When PtCu<sub>5</sub> (100) in C2/m (thickness t = 5.2 Å) is calculated with AM05 (remark: doubtful: it includes the strain energy of another functional's geometry), the surface energy per unit area is 2.07 J/m2.